Calculated properties

Within HSE, H_O in a-InSiO (In:Si = 5:1) (mean over 4 sites with 2 In + 1 Si around the site) (remark: a learned potential made the glass; not checked against measurements; in r2SCAN it would probably ionise first at some sites) is found to have an Ea,min of the single hop from H on metal to hydroxyl, q = +1 of 1.57 eV. Within HSE06 (relaxed in HSE06), O2 as a molecular interstitial in an amorphous oxide with cation composition Ga:Zn = 1:1 (mean over sites beside voids) (remark: a learned potential made the glass; not checked against measurements; it may sooner change its charge at most sites; a lower hop is often missed; one hop doesn't show how mobile it is) is found to have a minimum Ea for one intersite jump of O2 (q = 0) of 1.26 eV. Within HSE, H_i in a-In-Sb-O (In:Sb = 5:1) (mean over sites) (remark: a learned potential made the glass; not checked against measurements; in r2SCAN it would probably ionise first at some sites) is found to have a lowest barrier for a single H hop between metal atoms, charge state -1 of 0.56 eV. N2 as a molecular interstitial in a low-density model of amorphous InGaZnO4 at 5.53 g/cm³ (mean over sites beside voids) was studied in HSE06 (relaxed in HSE06) (remark: a learned potential made the glass; not checked against measurements; a lower hop is often missed; one hop doesn't show how mobile it is), where its minimum Ea for one intersite jump of N2 (q = 0) equals 1.86 eV. Within HSE, a-In-Ga-Zn-O (In:Ga:Zn = 1:3:2) containing an H_i defect (mean over 3 sites with 1 In + 1 Zn around the hydroxyl's O) (remark: a learned potential made the glass; not checked against measurements) is found to have an Ea,min (single proton hop to another O, q = +1) of 0.83 eV. Within HISS, a-In-Ga-Zn-O (In:Ga:Zn = 1:3:6) containing an Cl_i defect (mean over sites) (remark: a learned potential made the glass; not checked against measurements; a lower hop is often missed; one hop doesn't show how mobile it is) is found to have a minimum single-hop activation energy for Cl migration, q = -1 of 1.41 eV. a-In-W-Zn-O (In:W:Zn = 3:1:2) containing an H_i defect (mean over 5 sites with 1 In + 1 Zn around the site) was studied in HSE (remark: a learned potential made the glass; not checked against measurements), where its Ea,min of the single hop from H on metal to hydroxyl, q = -1 equals 1.02 eV. H_O in a-InWO (In:W = 5:1) (mean over sites) was studied in DD-PBE0 (remark: a learned potential made the glass; not checked against measurements; in r2SCAN it would probably ionise first at some sites), where its Ea,min of the single hop from H on metal to hydroxyl, q = +1 equals 1.17 eV and its lowest barrier for a single H hop between metal atoms, charge state +1 equals 1.26 eV. H_O in a-SnZnO (Sn:Zn = 1:1) (mean over sites) was studied in HISS (remark: a learned potential made the glass; not checked against measurements; only 4 of 12 sites gave a value), where its lowest barrier for a single H hop between metal atoms, charge state +1 equals 1.33 eV. Within HSE06 (relaxed in HSE06), an O vacancy in amorphous In-Al-Zn oxide (In:Al:Zn = 3:1:2) (mean over sites) (remark: a learned potential made the glass; not checked against measurements) is found to have an Ea,min (single vacancy hop, q = +2) of 0.63 eV. interstitial O in amorphous In-Ga-Zn oxide (In:Ga:Zn = 1:2:1) (mean over sites) was studied in HSE06 (relaxed in HSE06) (remark: a learned potential made the glass; not checked against measurements; it may sooner change its charge at some sites; a lower hop is often missed), where its lowest single-hop barrier (charge -2, the spare oxide ion moves on) equals 0.91 eV. Within r²SCAN, H_O in a-InLaO (In:La = 5:1) (mean over sites) (remark: a learned potential made the glass; not checked against measurements; in r2SCAN it would probably ionise first at some sites) is found to have an Ea,min of the single hop from H on metal to hydroxyl, q = +1 of 1.23 eV and a lowest barrier for a single H hop between metal atoms, charge state +1 of 2.20 eV. Within HISS, a-In-Ga-Zn-O (In:Ga:Zn = 1:1:4) containing an Cl_i defect (mean over sites) (remark: a learned potential made the glass; not checked against measurements; a lower hop is often missed; one hop doesn't show how mobile it is) is found to have a minimum single-hop activation energy for Cl migration, q = -1 of 1.64 eV. a single Cl-for-O substitution in amorphous-phase In2O3 (mean over sites) was studied in HSE06 (relaxed in HSE06) (remark: a learned potential made the glass; not checked against measurements; a lower hop is often missed; one hop doesn't show how mobile it is), where its minimum single-hop activation energy for Cl migration, q = +1 equals 1.10 eV. substitutional Cl on the O site in amorphous Ga-Zn-O (Ga:Zn = 1:2) (mean over sites) was studied in HSE (remark: a learned potential made the glass; not checked against measurements; a lower hop is often missed; one hop doesn't show how mobile it is), where its minimum single-hop activation energy for Cl migration, q = +1 equals 1.86 eV. a-Al-Sn-Zn-O (Al:Sn:Zn = 1:2:4) containing an H_i defect (mean over sites) was studied in HSE (remark: a learned potential made the glass; not checked against measurements; in r2SCAN it would probably ionise first at some sites), where its lowest barrier for a single H hop between metal atoms, charge state -1 equals 0.73 eV. a-In-Ga-Zn-O (In:Ga:Zn = 2:1:2) containing an Cl_i defect (mean over sites) was studied in HSE (remark: a learned potential made the glass; not checked against measurements; a lower hop is often missed; one hop doesn't show how mobile it is), where its minimum single-hop activation energy for Cl migration, q = -1 equals 1.33 eV. Within HSE, substitutional F on the O site in amorphous In-Zn-O (In:Zn = 5:1) (mean over sites) (remark: a learned potential made the glass; not checked against measurements; a lower hop is often missed; one hop doesn't show how mobile it is; the sites that gave a value needn't be typical) is found to have a minimum single-hop activation energy for F migration, q = +1 of 1.54 eV. an O vacancy in amorphous In-Ga-Zn oxide (In:Ga:Zn = 4:1:1) (mean over 4 sites with 4 In around the O site) was studied in HSE (remark: a learned potential made the glass; not checked against measurements), where its Ea,min (single vacancy hop, q = +2) equals 0.50 eV. Within DD-PBE0, substitutional Cl on the O site in amorphous In-Ga-O (In:Ga = 1:5) (mean over sites) (remark: a learned potential made the glass; not checked against measurements; a lower hop is often missed; one hop doesn't show how mobile it is; the sites that gave a value needn't be typical) is found to have a minimum single-hop activation energy for Cl migration, q = +1 of 2.11 eV. Within HSE, substitutional F on the O site in amorphous In-Zn-O (In:Zn = 1:3) (mean over sites) (remark: a learned potential made the glass; not checked against measurements; a lower hop is often missed; one hop doesn't show how mobile it is) is found to have a minimum single-hop activation energy for F migration, q = +1 of 1.62 eV.